First-principles data

Calculations on an isolated K⁰–Ru⁰ atom pair (lowest-lying state found, central collision (b = 0), energy in the centre-of-mass frame) with scalar-relativistic Hartree-Fock (remark: not checked against measurements) yield a closest-approach distance at 1 eV of 2.477 Å, a closest-approach distance at 3 eV of 2.074 Å, a closest-approach distance at 10 eV of 1.657 Å, a closest-approach distance at 30 eV of 1.351 Å, a closest-approach distance at 100 eV of 1.042 Å and a closest-approach distance at 300 eV of 0.808 Å.

With rev-vdW-DF2//r2SCAN+rVV10, we obtain for the etch reaction ZrF4(s) + Hacac(g) → ZrF3(acac)(g) + HF(g) of solid ZrF4 in C2/c (remark: only r2SCAN+rVV10 has a lab check's verdict) an overall reaction energy per atom removed of 1.77 eV.

Calculations on Fe adatom on a free-standing GaS monolayer containing a single top-layer S vacancy with r2SCAN+rVV10 (remark: this method missed its lab check) yield a binding energy at the most stable site, relative to the free atom (positive = bound) of 4.38 eV, an energy at the penetration transition state, referenced to the free atom of -1.37 eV, an adsorption energy at the most stable site relative to bulk Fe, negative if more stable than the bulk of 0.50 eV, a saddle-point energy for Fe permeation through the sheet, relative to bulk Fe of 3.52 eV, a ΔE at the most stable site, relative to an adatom on the defect-free sheet of -3.68 eV and an energy at the top of the pass-through path measured from the adatom state on the pristine monolayer of -0.66 eV.

Calculations on Ta replacing Zr in zirconium(IV) oxide in #137 with DD-RSH-CAM (remark: this charge state isn't settled) yield a d_min(Ta–O), q = +1 of 1.93 Å, a tantalum displacement from the lattice site in the +1 charge state of 0.01 Å, a d_min(Ta–O), q = 0 of 2.01 Å, a tantalum displacement from the lattice site in the 0 charge state of 0.01 Å, a d_min(Ta–O), q = -2 of 2.06 Å and a tantalum displacement from the lattice site in the -2 charge state of 0.30 Å.

Calculations on an O atom (bonded to 4 Zn; 2.89 Å from the defect) at an O vacancy (charge +2; the missing O was bonded to 2 In and 2 Zn; nearest metals In at 1.8 Å, Zn at 2.2 Å, Zn at 2.5 Å, In at 2.9 Å and Zn at 3.2 Å) in a-In-Zn-O (cation ratio In:Zn = 1:5) with HSE06 on r2SCAN geometries (remark: such values missed their lab check; a learned potential made the glass) yield a C_Q (e²qQ/h) of ¹⁷O of -2.13 MHz.

With RPBE on r2SCAN+rVV10 geometries, we obtain for Ru single atom + V_S(top) + V_S(bottom), nearest pair, in free-standing 1T-SnS2 monolayer (remark: the same calculation in r2SCAN+rVV10 missed its lab check) a binding energy at the most stable site, relative to the free atom (positive = bound) of 5.31 eV, an energy at the penetration transition state, referenced to the free atom of -3.90 eV, a ΔE at the most stable site, relative to an adatom on the defect-free sheet of -0.87 eV and an energy at the top of the pass-through path measured from the adatom state on the pristine monolayer of 0.54 eV.

With r2SCAN ΔSCF on r2SCAN+rVV10 geometries, we obtain for an O atom (bonded to C and Hf; accepting an H bond from O; one of 4 alike) of intact adsorbed Hf(OMe)4 on (OH + H)/Si(100)-(2×1) (one pair per dimer, all OH on one side of the row) (areal coverage of 0.85 per square nanometer) (remark: not checked against measurements) an O 1s CLS vs. the central O of C–O–Hf in gaseous Hf(OMe)4 of -0.94 eV, an initial-state part of the O 1s shift (relative to O bonded to C and Hf in gaseous Hf(OMe)4) of 0.37 eV and a final-state (screening) part of the O 1s shift (relative to O bonded to C and Hf in gaseous Hf(OMe)4) of -1.31 eV.

Calculations on a surface Rh atom (bonded to 9 Rh, and to S of the adsorbate; 0.1 Å above the adsorbate-free surface's top heavy atom; one of 3 alike) beside adsorbed atomic S on bare Rh(111) (coverage 1.01 per nm²) with r2SCAN+rVV10 yield a min. Rh-Rh bond distance of 2.64 Å, a longest Rh–Rh bond length of 2.76 Å and a Rh–S bond length to the adsorbate of 2.24 Å.

Calculations on the gas-phase dissociative ionization e⁻ + In(MeCp)Me → In(MeCp) + CH3⁺ + 2 e⁻ with PBE0-D3(BJ)//ωB97X-D3(BJ) (remark: not checked against measurements) yield a thermochemical threshold Eth(0 K) of 10.26 eV.

With PBEsol + Landauer transport, we obtain for the (30-34)[1-210] symmetric tilt grain boundary of hcp Ti (remark: the same calculation in r2SCAN missed its lab check; its magnetic state is unsure) a specific resistance, ↑ spin channel only of 4.95 fΩ m² and a RA_↓ of 4.95 fΩ m².

With r²SCAN, we obtain for a substitutional As dopant complexed with a substitutional N dopant in carbon in #227 (Cs geometry, charge q = 0) (remark: further local modes may be missing) a mean separation of the defect's nitrogen atom from 2 neighbouring carbon atoms of 1.374 Å and a net integrated spin magnetization of 0 Bohr magnetons.

Calculations on tricarbonyl(trimethylenemethane)ruthenium adsorbed on a full inhibitor layer of (dimethylamino)trimethylsilane (bound by SiMe3(NMe2) + H* → SiC3H9* + C2H7N; 2.5 per nm²), less one molecule per cell, on amorphous HfO2 with 6.7 OH per nm² (1.19 nm² cell, gas at 10 Pa) with transition-state theory on optB88-vdW//r2SCAN+rVV10 (remark: not checked against measurements; one patch of a glass that a learned potential made; with estimated vibrations) yield a log10 of the equilibrium fractional coverage of the molecular (non-dissociated) precursor state at 250 °C, ignoring its reactions of -5.2.

With rev-vdW-DF2//r2SCAN+rVV10, we obtain for the reaction 1/2 O2(g) → O(surface) on initially bare RuAl(110), after adsorbing 4.0 O per nm² (1.00 nm² cell) (remark: r2SCAN+rVV10 missed its lab check; r2SCAN+rVV10's magnetism here may be an artefact; this coverage is unstable against its neighbours, or a lower structure was missed) an avg. reaction energy, zero to current coverage of -3.16 eV and an average reaction energy from 1.0 per nm² to this coverage of -3.16 eV.

Calculations on the etch step (*O)3Zr(OH) + HCl(g) → (*O)3ZrCl + H2O(g) (HCl replacing OH; Zr in place of the reacting Si atom) on α-cristobalite SiO2(101) at a single-silanol coverage of 4.9 groups/nm² (simulation cell of 1.63 nm²) with r2SCAN+rVV10 (remark: not checked against measurements; a lower adsorbed state, with the proton already passed, may exist) yield a reactant adsorption energy (negative if bound) of -0.47 eV.

With ωB97X-D3(BJ), we obtain for gaseous AlF(NH2)⁺ (singlet, cation of: amidofluoroaluminium) a Hirshfeld partial charge on aluminum of 1.20 e, a Hirshfeld partial charge on fluorine of -0.21 e and a net Hirshfeld charge on the amido (NH2) group of 0.02 e.

With r²SCAN, we obtain for interstitial Al in amorphous ZnSnO3 (defect charge +3, ensemble average over cells) (remark: a learned potential made the glass) a Q_Bader(Al) at the initial minimum of the migration path of 2.58 e, a total magnetic moment in the initial state of migration of 0 Bohr magnetons, a minimum Al–neighbour separation at the beginning of the migration path of 1.78 Å and an E_strain(IS) of the amorphous host, migration of 5.44 eV.

Calculations on the reaction O-[C6H15Si]* + MoO2Cl2 → O-MoOCl2(O[C6H15Si])* at a full inhibitor layer of butyl(dimethylamino)dimethylsilane (bound by SiMe2(nBu)(NMe2) + H* → SiC6H15* + C2H7N; 2.7 per nm²), less one molecule per cell, on amorphous Al2O3 with 7.2 OH per nm² (1.11 nm² cell, gas at 10 Pa) with transition-state theory on r2SCAN+rVV10 (remark: not checked against measurements; an unconfirmed saddle; one patch of a glass that a learned potential made; the product can fall back, so it assumes a further step that takes 1 s; the reference layer relaxed to a lower form; the slab has a lower form; with estimated vibrations) yield a log10 of the net turnover frequency in s⁻¹ at 250 °C, neglecting competing reactions of -3.4, a log10 of the net turnover frequency in s⁻¹ at 400 °C, neglecting competing reactions of -4.5 and a log10 of the net turnover frequency in s⁻¹ at 550 °C, neglecting competing reactions of -6.2.

With r2SCAN with semicore states, we obtain for an O atom (bonded to 2 In and 2 Zn at 1.97 to 2.21 Å) in a-In–Ga–Zn–O with cation ratio In:Ga:Zn = 1:2:1 (quenched, defect-free, sample ID 4) (remark: such values missed their lab check; a learned potential made the glass) a C_Q (e²qQ/h) of ¹⁷O of 2.89 MHz.

Calculations on bulk SiGe (F-43m) in which 3.12% of the silicon sites are occupied by antimony (impurity density 7.3×10²⁰ cm⁻³) (ordered alloy, neutral dopants in a periodic supercell, undoped r2SCAN lattice parameters, without SOC) with LAK on r2SCAN geometries (remark: the same calculation in HSE06 missed its lab check) yield a m*_opt (undoped host, rigid bands, same electron concentration) of 0.376 m₀ and an unscreened Drude plasma frequency of the pure host with equivalent rigid-band electron doping of 1.64 eV.

With LDA on r2SCAN+rVV10 geometries, we obtain for a short-circuited TiB2(0001)/Al0.67Sc0.33N(0001)/TiB2(0001) capacitor with a wurtzite film and B-terminated electrodes (t = 8 cation layers, ordered zigzag chains of minority cations, TiB2 (AlB2 type) strained to film, monodomain, abrupt interfaces) (remark: the same calculation in r2SCAN+rVV10 missed its lab check; the electrode is strained by up to 6.8%; an electrode reconstructed; includes any change in the interface's bonding) an electron barrier with polarization pointing away from the electrode minus that with it pointing toward the electrode of -1.28 eV.

Calculations on B replacing Ga complexed with B replacing Ga in hexagonal gallium mononitride (minimum-energy configuration at every charge state) with r²SCAN (remark: the pair may not be bound; its two charges lie on unlike sites or axes; not checked against measurements) yield a transition level ε(0/+) measured from the VBM of 0.43 eV, a ∂(ε(+1/0) − E_VBM)/∂P of -44 meV/GPa and a d[EC − ε(+1/0)]/dP of 79 meV/GPa.

Calculations on an isolated Zn⁰–Ta⁰ atom pair (lowest-lying state found, central collision (b = 0), energy in the centre-of-mass frame) with scalar-relativistic MP2 (remark: not checked against measurements) yield a closest-approach distance at 300 eV of 0.867 Å.

Calculations on an In atom (with a share of the trapped electrons; neighbours O at 2.03, 2.22, 2.24 and 2.27 Å; nearest metal Ga at 2.69 Å; 1.77 Å from the defect) at an O vacancy (charge 0; the missing O was bonded to 3 In and 1 Ga; nearest metals Ga at 1.4 Å, In at 1.8 Å, In at 2.3 Å, In at 2.9 Å and Ga at 3.7 Å) in a-In–Ga–Zn–O with cation ratio In:Ga:Zn = 3:2:1 with r²SCAN (remark: such values missed their lab check, which had only other elements; a learned potential made the glass; the structure isn't a minimum in HSE06; the sign means little, as η is near 1) yield a ¹¹⁵In quadrupolar coupling constant C_Q of 166 MHz and an electric field gradient asymmetry parameter of 0.91.

With PBE0-D3(BJ)//ωB97X-D3(BJ), we obtain for the gas-phase dissociative ionization e⁻ + AsH2Me → AsHMe⁺ + H + 2 e⁻ (remark: not checked against measurements) a thermochemical threshold Eth(0 K) of 11.54 eV.

With RPBE//r2SCAN+rVV10, we obtain for the etch step *RuO + *F → RuOF(g) (the Ru is an adatom, and takes F from the terrace) on Ru(0001) with a terrace F coverage of 8.9 nm⁻² (surface area of 1.01 nm² per cell) (remark: not checked against measurements; a structure isn't fully relaxed; its electronic state is in doubt; the initial surface has a lower form) an energy change of the surface reaction up to the adsorbed products, without desorption of -1.64 eV.

With HSE06 on r2SCAN geometries, we obtain for an In atom (bonded to 6 O; to 5 O without the defect; 3.97 Å from the defect) at an O vacancy (charge 0; the missing O was bonded to 2 In and 2 Zn; nearest metals In at 1.6 Å, In at 1.9 Å, Zn at 2.4 Å, Zn at 3.1 Å and Ga at 3.6 Å) in amorphous InGaZnO4 with a low mass density of 5.53 g cm⁻³ (remark: such values missed their lab check, which had only other elements; a learned potential made the glass) a ¹¹⁵In quadrupolar coupling constant C_Q of 300 MHz.

With PBEsol ΔSCF on r2SCAN geometries, we obtain for a Pt atom (bonded to 1 O at 2.10 Å and 9 Pt at 2.72 to 2.88 Å; in the electrode's outer plane) in a stack of Pt(111)/amorphous ZrO2/Pt(111) stack (remark: atoms' shifts narrowly missed their lab check; one small model of the interface) a Pt 4f BE shift vs. the electrode-interior average of 0.38 eV, an initial-state Pt 4f binding-energy shift with respect to the average line position in the electrode interior of 0.21 eV and a final-state contribution to the Pt 4f core-level shift relative to the mean line inside the electrode of 0.17 eV.

Calculations on H2S on the bare aluminum (111) surface (not dissociated, surface concentration 0.91E14 cm-2) with r2SCAN+rVV10 (remark: some Bader basins are ill defined) yield a q_ads (Bader, net) of -0.04 e.

Calculations on the gas-phase reaction Ta(CH3O)5 → Ta(CH3O)4 + CH3O with a collision-limit estimate on ωB97M-V//PBE0-D3(BJ) with Lindemann falloff (remark: not checked against measurements) yield a decadic logarithm of the maximum rate coefficient in s⁻¹ at 300 °C in 100 Pa of N2 of -18.7.

With PBE0-D3(BJ), we obtain for gaseous AsMe an As-L bond length (L bound through C) of 1.961 Å, an IAO charge on the central As of 0.15 e and a q_Bader(As), central atom of 0.28 e.

With RPBE ΔSCF on r2SCAN+rVV10 geometries, we obtain for an O atom (in C5CrO5; bonded to C; one of 4 alike) of reacted Cr(CO)6 (split into C5CrO5 (on Al and Ni) and CO (on Ni)) on pristine NiAl (110) facet (areal coverage of 1.08 per square nanometer) (remark: not checked against measurements; other products may be lower) a BE(O 1s) + Φ(adsorbate-free surface) − BE(O 1s, O bonded to C in Cr(CO)6 gas) of -3.19 eV.

Calculations on P replacing Si complexed with H in an interstitial position in β-trisilicon tetranitride (minimum-energy configuration at every charge state) with DD-r2SCAN (remark: not checked against measurements) yield a defect relaxation volume for q = 0 of 2.3 Å3, a strain derivative of the formation energy in charge state 0 under tensile biaxial strain in the (001) plane of -199 meV/%, a lowest slope of formation energy vs. tensile strain among defect orientations, uniaxial stress along [100], charge 0 of -77 meV/% and a highest slope of formation energy vs. tensile strain among defect orientations, uniaxial stress along [100], charge 0 of -27 meV/%.